{"formula": "RuIrO4", "sg": "P-42_1m", "case": "-1.5% equibiaxial strain in (110)", "xc": "MACE-MPA-0 (machine-learned potential)", "cell volume per atom [Å³/atom]": 11}